Simulation summary

Compound; Symmetry; System; Theory; Remark; Result
Ga2NAs; P3m1, trigonal; (0001) biaxial strain, ε = +0.5%; GGA-PBEsol; -; "product of resistivity and electron mean free path along the c direction 83.95 10⁻¹⁶ Ω m²; strain-induced change in total energy 0.489 meV per atom; average in-plane normal stress (+ tensile, − compressive) 0.961 GPa"
BaMg2Au2; I4/mmm, tetragonal; -; r²SCAN; -; product of resistivity and electron mean free path along the c direction 23.12 10⁻¹⁶ Ω m²
ordered W1.5Mo0.5Ru; P4/mmm, tetragonal; -; GGA-PBEsol; -; product of resistivity and electron mean free path along the c direction 7.643 10⁻¹⁶ Ω m²
AuSe2; P6_3/mmc, hexagonal; -; r²SCAN; -; product of resistivity and electron mean free path along the c direction 10.46 10⁻¹⁶ Ω m²
Zr2InMg; P4/mmm, tetragonal; constrained to the Zr2InAl lattice; GGA-PBEsol; doubtful; product of resistivity and electron mean free path along the c direction 23.04 10⁻¹⁶ Ω m²
Lu3Zn2Ga; P4/mmm, tetragonal; constrained to the Y3Zn2Ga lattice; r²SCAN; -; product of resistivity and electron mean free path along the c direction 15.64 10⁻¹⁶ Ω m²
Sc2CuAl3; R-3m, rhombohedral; -; r²SCAN; -; product of resistivity and electron mean free path along the c direction 9.496 10⁻¹⁶ Ω m²
NiGaSb; R-3m; -; r²SCAN; -; product of resistivity and electron mean free path along the c direction 10.49 10⁻¹⁶ Ω m²
HfBC; P6_3/mmc, hexagonal; -; r2SCAN+D3(BJ)-ATM; -; product of resistivity and electron mean free path along the c direction 6.301 10⁻¹⁶ Ω m²
PtPd2NiGe2; P-4m2; -; r²SCAN; -; product of resistivity and electron mean free path along the c direction 48.53 10⁻¹⁶ Ω m²
Ti3MoNi2; P4/mmm, tetragonal; -; r²SCAN; -; product of resistivity and electron mean free path along the c direction 13.39 10⁻¹⁶ Ω m²
NiGaAs; P4/nmm; -; r²SCAN; -; product of resistivity and electron mean free path along the c direction 13.26 10⁻¹⁶ Ω m²